First-principles data

## V-terminated V₂AlC(0001) covered by Ta(110)
r2SCAN+rVV10 results
remark: this method failed its lab check
work of separation: 5.37 J/m²
work of adhesion (at most twice the metal's surface energy): 5.37 J/m²
contact angle: 29 degrees

## As in place of Si at the interface of C54-TiSi2(111) on Si(001), 1.12×10¹⁴ per cm²
r2SCAN results
remark: an idealized interface; this method failed its lab check
segregation energy (from the interior of Si): -0.85 eV
segregation energy (from the interior of C54-TiSi2): -0.35 eV
partition energy (inside C54-TiSi2 less inside Si): -0.50 eV
shift of the electron barrier (doped less clean): 0.01 eV

## monoclinic Cu₂SiSe₃(010)/cubic ScPtSb(110) interface
r2SCAN+rVV10 results
work of separation: 1.19 J/m²
shortest distance across: 2.34 Å
interface dipole: 0.68 eV

## NiSb contact to ZnO(101̄0)
r2SCAN with HSE06 band edges results
remark: this method failed its lab check
electron barrier: 0.06 eV
hole barrier: 2.44 eV